orthorhombic Y2HfO5 (yttrium hafnium oxide) in Cmcm, orthorhombic, p-type carriers by HSE06 + spin-orbit coupling -> thermopower S with 1e+18 carriers/cm³ at 300 K 646 uV/K, thermopower S with 1e+19 carriers/cm³ at 300 K 449 uV/K, thermopower S with 1e+20 carriers/cm³ at 300 K 257 uV/K, thermopower S with 1e+21 carriers/cm³ at 300 K 102 uV/K
orthorhombic Sc2TiO5 (scandium titanium oxide) in Cmc21, orthorhombic, n-type conduction by r2SCAN + spin-orbit coupling -> thermopower S with 1e+18 carriers/cm³ at 300 K -726 uV/K, thermopower S with 1e+19 carriers/cm³ at 300 K -528 uV/K, thermopower S with 1e+20 carriers/cm³ at 300 K -331 uV/K, thermopower S with 1e+21 carriers/cm³ at 300 K -143 uV/K
monoclinic CdZn2Te3 (cadmium zinc telluride) in Cc, monoclinic, p-type carriers by HSE06 + spin-orbit coupling -> thermopower S with 1e+18 carriers/cm³ at 300 K 461 uV/K, thermopower S with 1e+19 carriers/cm³ at 300 K 266 uV/K, thermopower S with 1e+20 carriers/cm³ at 300 K 100 uV/K, thermopower S with 1e+21 carriers/cm³ at 300 K 28 uV/K
tetragonal CaCu2O2 (calcium copper oxide) in I41/amd, tetragonal, n-type conduction by HSE06 + spin-orbit coupling -> thermopower S with 1e+18 carriers/cm³ at 300 K -333 uV/K, thermopower S with 1e+19 carriers/cm³ at 300 K -153 uV/K, thermopower S with 1e+20 carriers/cm³ at 300 K -45 uV/K